{"compound": "YScGa4N6", "space_group": "No. 8", "system": "+0.8% biaxial strain in the (100) plane", "method": "r2SCAN meta-GGA", "conduction-band effective mass [m0]": 0.44}